1. intermediate of the gas-phase ligand exchange WOCl4 + Al(N(CH3)2)3 → WO(N(CH3)2)Cl3 + Al(N(CH3)2)2Cl, singlet, with both the old and the new bonds: PBE0-D3(BJ)//ωB97X-D3(BJ) (ωB97X-V for some structures) (remark: not checked against measurements) enthalpy at 298 K relative to the separated reactants -143.5 kJ/mol
2. reaction Si(OH)3-OHf(OH)3 + H2O (aqueous Si–O cleavage, Hf silicate cluster model), 3 further explicit waters, in pure water, associative path: LC-ωPBE-D3(BJ)/SMD//B3LYP-D4 (remark: this method missed its lab check; includes the metal's uptake of water; the metal may hold too few waters; forms with a further bridge, which can be much lower, were left out) Gibbs energy of the reactant complex relative to the separated reactants (25 °C) -47.3 kJ/mol, Gibbs energy of the first transition state relative to the separated reactants (Si-O forms and H transfer, 25 °C) 24.8 kJ/mol, Gibbs energy of the intermediate relative to the separated reactants (adduct, 25 °C) 0.0 kJ/mol, Gibbs energy of the second transition state relative to the separated reactants (Si-O breaks, 25 °C) 15.0 kJ/mol, Gibbs energy of the product complex relative to the separated reactants (25 °C) -19.3 kJ/mol
3. gaseous [ZnMe(NEt2)]2: PBE0-D3(BJ) dipole moment 0.39 D, HOMO energy -5.96 eV, calculated HOMO-LUMO gap 5.65 eV, zero-point energy 915.7 kJ/mol, standard entropy at 298 K 659 J/(mol K), harmonic wavenumber of the strongest infrared band 2967 cm-1
4. Pt(111) slab, initially bare, with H surface coverage of 7.5 atoms per square nanometre, 0.80 nm² cell: r2SCAN+rVV10 (remark: r2SCAN+rVV10's magnetism here may be an artefact) mean Bader charge (added H bonded to 1 Pt) 0.03 e, mean H-Pt bond length (added H bonded to 1 Pt) 1.543 Å
5. zinc telluride (No. 216), substitutional boron impurity at the zinc site: r2SCAN+rVV10 distance from the B atom to its nearest neighbour, Zn (charge -1) 2.04 Å, displacement of the B atom from the lattice site (charge -1) 1.32 Å
6. gas-phase abstraction Cu(iPr-amd) + OH → Cu(CH3CH(CH2)NC(CH3)NCH(CH3)CH3) + H2O, iPr-amd: N,N'-diisopropylacetamidinate: ωB97M-V//ωB97X-D3(BJ) Eckart tunneling factor at the highest transition state (100 °C) 1, Eckart tunneling factor at the highest transition state (200 °C) 1, Eckart tunneling factor at the highest transition state (300 °C) 1, Eckart tunneling factor at the highest transition state (400 °C) 1
7. non-crystalline In-Ga oxide of metal composition In:Ga = 2:1, In atom (with a share of the trapped electrons; neighbours O at 2.05, 2.14, 2.18 and 2.20 Å; nearest metal In at 2.78 Å; 4.86 Å from the defect) at interstitial H (charge -1; as a hydroxyl; nearest metals Ga at 2.4 Å, In at 2.5 Å, Ga at 2.6 Å, In at 2.6 Å and In at 2.7 Å): LAK ΔSCF on r2SCAN geometries (remark: not checked against measurements; a learned potential made the glass; metals trap two of the electrons, and in HSE06 such forms are almost never as stable as charge +1; without the cell's charged background, about 0.2 eV higher per unit of positive charge) core-level In 3d binding-energy shift (relative to its element's mean in the defect-free film) -0.63 eV
8. Al in place of Hf at the 180° domain wall on (010) in polar orthorhombic (Pca21) Hf0.5Zr0.5O2, with the tetragonal pattern reversed and the polar layers in register, which is locally Pbca, cations ordered in planes that alternate along c, charge -1, defect at (0, 0, 0) of the non-polar parent's cell, one defect per 53 Å² of wall, wall moving with oxygen crossing the cation plane: HSE06 on r2SCAN+rVV10 geometries (remark: not checked against measurements; uncorrected for its images' field, which can attract the wall) barrier for the wall to step through the defect (easier direction) 0.674 eV, barrier for the wall to step through the defect (harder direction) 0.931 eV, highest overall climb for the wall to pass the defect (easier direction) 1.120 eV, highest overall climb for the wall to pass the defect (harder direction) 1.132 eV
9. rhombohedral AlF3, Cr_i: HSE06 hybrid DFT (remark: a lower state may be missing; the guest may have taken a host atom's site; this method missed its lab check) highest stable charge 3 e
10. gas-phase dissociative electron attachment e⁻ + SiMe2Et → SiMe2⁻ + C2H5: ωB97M-V//ωB97X-D3(BJ) (remark: not checked against measurements) thermochemical threshold energy at 0 K 2.06 eV
11. monoclinic Ga2O3, As_Ga, octahedral Ga site, neutral, 1e20 defects/cm³: PBEsol (partly with r2SCAN force constants) + T-matrix and Boltzmann transport (remark: the same calculation in r2SCAN missed its lab check; the longest shear waves are probably too slow) mean phonon-defect scattering rate from the mass change alone (1 THz) 0.00052 ns⁻¹
12. GaAs (F-43m) with S on 1.56% of the As sites (3.4×10²⁰ cm⁻³), periodic array of neutral dopants, at the undoped r2SCAN lattice, site symmetry -43m: r2SCAN meta-GGA (remark: not checked against measurements) mean nearest-neighbor distance of S 2.480 Å, displacement of S from the lattice site 0.00 Å, mean nearest-neighbor distance of the replaced atom in the undoped host 2.454 Å
13. Si4O5N2 in non-crystalline form, one CO2 molecule, at one cell's lowest site, centred 2.55 Å from the nearest atom of the undisturbed glass, closest contact C to O 2.62 Å: rev-vdW-DF2 on r2SCAN+rVV10 geometries (remark: not checked against measurements; a learned potential made the glass; for the intact gas, which may also react with the glass) solution energy (from the free gas, negative if bound) -0.23 eV
14. amorphous In-Ga-Zn oxide (In:Ga:Zn = 3:1:2), H atom (neighbours Zn at 1.70 Å (which has 3 O), Zn at 1.92 Å (3 O), Ga at 2.00 Å (4 O); nearest O at 2.57 and 2.68 Å) at an O vacancy holding two H (charge +2; as one H on metal and a hydroxyl; the missing O was bonded to 1 In, 1 Ga and 2 Zn; nearest metals Zn at 1.7 Å, Ga at 2.0 Å, Zn at 2.1 Å, In at 3.0 Å and Ga at 3.4 Å): HSE06 on r2SCAN geometries (remark: such values missed their lab check, which had only other elements; a learned potential made the glass; includes a lasting rearrangement of the glass) quadrupole coupling C_Q of ²H 0.045 MHz, field-gradient asymmetry η 0.89
15. second transition state in the aqueous cleavage of the Si-Si bond of Si(AsH2)(SiH3)(OH)-SiH3 (a cluster model of silicon with arsenic) by HF, 3 further explicit waters, etchant at 1 mol/L, associative path; at this point: Si-Si breaks and 2 H transfers: ωB97M-V/SMD//B3LYP-D4 Si-Si Wiberg bond order (bond to the leaving group) 0.14, intrinsic atomic orbital charge on the central Si 1.15 e, intrinsic atomic orbital charge on the leaving Si -0.25 e
16. non-crystalline In-Zn oxide of metal composition In:Zn = 1:3, O atom (bonded to 2 In and 2 Zn at 2.00 to 2.29 Å), defect-free, quenched sample 3: HSE06 on r2SCAN geometries (remark: such values missed their lab check; a learned potential made the glass) quadrupole coupling C_Q of ¹⁷O 1.86 MHz
17. OZn (P6_3mc, hexagonal), O-site F at an IDB* on the (10-10) plane, charge +1: r2SCAN meta-GGA (remark: not checked against measurements) segregation energy (on the site nearest the fault plane, negative if bound) -0.152 eV
18. clean Ru(0001) surface, (2,4-dimethylpentadienyl)(ethylcyclopentadienyl)ruthenium adsorbed on a full inhibitor layer of butanal (bound by butanal → C4H7O* + ½ H2; 3.8 per nm²), 1.57 nm² cell: transition-state theory on r2SCAN+rVV10 (remark: not checked against measurements; with estimated vibrations) Arrhenius activation energy of molecular desorption (250 °C) 0.62 eV, log10 of the prefactor of molecular desorption in s⁻¹ (250 °C) 18.9, log10 of the rate constant of molecular desorption in s⁻¹ (150 °C) 11.5, log10 of the rate constant of molecular desorption in s⁻¹ (250 °C) 12.9
19. ordered Hf0.5Zr0.5O2 (Cmmm, orthorhombic), Ti_Zr, with the pure elements as reservoirs: HSE06 hybrid DFT (remark: a hybrid suits this metal reservoir poorly; not checked against measurements) formation energy with Fermi level in mid gap 1.45 eV, most stable charge with Fermi level in mid gap 0.00 e, formation energy with Fermi level at valence band top (charge +2) 0.44 eV, formation energy with Fermi level at valence band top (charge 0) 1.45 eV, formation energy with Fermi level at valence band top (charge -1) 5.03 eV, formation energy with Fermi level at valence band top (charge -2) 10.16 eV
20. clean Cu(111) surface, reaction OctSH → C8H17S* + H* (by S-H scission; OctSH = 1-octanethiol), 1.48 nm² cell, gas at 10 Pa: transition-state theory on r2SCAN+rVV10 (remark: this method missed its lab check on sticking probabilities) Arrhenius activation energy of the reaction from the adsorbed state (250 °C) 0.39 eV, log10 of the prefactor of the reaction from the adsorbed state in s⁻¹ (250 °C) 13.4, log10 of the rate constant of the reaction from the adsorbed state in s⁻¹ (250 °C) 9.7, log10 of the reverse rate constant in s⁻¹ (250 °C) 2.4, log10 of the reaction probability per collision (250 °C) 0.0
21. reduced-density amorphous InGaZnO4 (ρ = 4.75 g cm⁻³), O atom (bonded to 4 In; 3.47 Å from the defect) at interstitial H (charge -1; as a hydroxyl; nearest metals Ga at 2.5 Å, Zn at 2.7 Å, In at 2.8 Å, In at 3.1 Å and In at 3.1 Å): r2SCAN meta-GGA (remark: not checked against measurements; a learned potential made the glass; metals trap two of the electrons, and in HSE06 such forms are almost never as stable as charge +1; includes a lasting rearrangement of the glass; without the cell's charged background, about 0.2 eV higher per unit of positive charge; with the core hole its sign may differ) initial-state O 1s binding-energy shift (relative to its element's mean in the defect-free film) 0.43 eV, initial-state O 1s binding-energy shift (relative to the same atom without the defect) 0.31 eV
22. Os (P6_3/mmc, hexagonal), growth-type intrinsic stacking fault (I1) on (0001): RPBE on r2SCAN geometries (remark: not checked against measurements) fault energy 379 mJ/m²
23. acid hydrolysis of the Si–N bond in the SiCN cluster model Si(CH3)3-NHSiH3 by aqueous H3O⁺, 3 further explicit waters, etchant at 1 mol/L, associative path: ωB97M-V/SMD//B3LYP-D4 (remark: this method missed its lab check; ωB97M-V's Si-N barriers are far below those from measured etch rates) gas-phase electronic part of the Gibbs energy barrier at 25 °C -57.3 kJ/mol, continuum solvation part of the Gibbs energy barrier at 25 °C 20.0 kJ/mol, zero-point part of the Gibbs energy barrier at 25 °C 16.4 kJ/mol, thermal enthalpy part of the Gibbs energy barrier at 25 °C -0.8 kJ/mol, entropic (-TΔS) part of the Gibbs energy barrier at 25 °C 54.2 kJ/mol
24. m-HfO2, S_O, on the O site with 3 Hf neighbours at a mean 2.08 Å, net spin 0 μB at charge +6 and 1 μB at charge +5, in a metastable form at charge +5: HSE06 hybrid DFT (remark: it has rearranged away from the named sites; the same atoms are lower as another defect; one charge is never the lowest (negative U); an unsure charge correction; such values missed their lab check) relaxation energy (charge +6, from the geometry of charge +5) 2.74 eV, Huang Rhys factor (charge +6, from the geometry of charge +5) 44, effective phonon energy (charge +6, along the +6/+5 configuration coordinate) 60 meV, relaxation energy (charge +5, from the geometry of charge +6) 1.59 eV, Huang Rhys factor (charge +5, from the geometry of charge +6) 46, effective phonon energy (charge +5, along the +6/+5 configuration coordinate) 30 meV